First-principles data

Crystal, Case, Functional, Remark, Result
"SiH(OH)2-NHSiH3 + HF reaction in water (Si–N bond breaking, silicon nitride cluster model)", "3 additional explicit water molecules, 1 M etchant, associative mechanism", LC-ωPBE-D3(BJ)/SMD//B3LYP-D4, this method missed its lab check, Gibbs free energy of the reactant complex relative to the separated reactants at 25 °C 22.1 kJ mol⁻¹; G(TS1) − G(separated reactants) for Si–F formation at 25 °C 50.1 kJ mol⁻¹; Gibbs free energy change for forming the intermediate adduct from the separated reactants at 25 °C -14.5 kJ mol⁻¹; free energy of the second transition state (Si–N bond breaking) relative to the isolated reactants at 25 °C -6.5 kJ mol⁻¹; Gibbs energy ΔG of the post-reactive complex relative to the reactants at infinite separation (25 °C) -33.9 kJ mol⁻¹
Si-O bond cleavage in Si(OH)3-OB(OH)2 (a borosilicate glass cluster model) by F⁻ in aqueous solution, "3 additional explicit water molecules, 1 M etchant, associative mechanism", ωB97M-V/SMD//B3LYP-D4, this method missed its lab check, Gibbs free energy of the reactant complex relative to the separated reactants at 25 °C 8.8 kJ mol⁻¹; G(TS1) − G(separated reactants) for Si–F formation at 25 °C 34.0 kJ mol⁻¹; Gibbs free energy change for forming the intermediate adduct from the separated reactants at 25 °C 8.9 kJ mol⁻¹; free energy of the second transition state (Si–O bond breaking) relative to the isolated reactants at 25 °C 45.3 kJ mol⁻¹; Gibbs energy ΔG of the post-reactive complex relative to the reactants at infinite separation (25 °C) 16.7 kJ mol⁻¹